| Formula | Symmetry | Case | Theory | Result |
|---|---|---|---|---|
| Pt3Sn | No. 194 | - | r2SCAN | crystal density 17.88 g/cm³; ⟨dNN⟩ 2.838 angstrom; lattice parameter along the a axis 5.713 angstrom; cell parameter along the c axis 4.626 angstrom; mean distance d_avg of the 12 nearest atoms from the Pt site 2.848 angstrom |
| Br6VZr | No. 162 | at 4.5 GPa | r²SCAN+D3(BJ)-ATM | maximum site-projected spin moment 2.443 Bohr magnetons |
| Cd5LiPd2 | No. 65 | - | PET-OMat-S (machine-learned potential) | bulk elastic modulus 74 GPa |
| LiNaTe | No. 131 | - | RS-DDH | calculated direct band gap 3.714 eV |